[r2SCAN+U] AcFePuO6 (space group P312): effective hole mass parallel to the ab plane = 8.7 m0
[r²SCAN] LaCu2 (space group P6/mmm): K0 = 72 GPa